DFT results

[RPBE] ReAu₃AlSi (space group P4/nmm), (001) slab, slab: large: ΔE_COOH* (RPBE) = -0.13 eV, ΔE_HCOO* (RPBE) = -0.30 eV, DFT-RPBE adsorption energy of COOH relative to that of HCOO = 0.17 eV
[RPBE] Re2Au5Al2Si2 (space group I4/mmm), (001) surface, slab: large: ΔE_COOH* (RPBE) = -0.08 eV, ΔE_HCOO* (RPBE) = -0.46 eV, DFT-RPBE adsorption energy of COOH relative to that of HCOO = 0.37 eV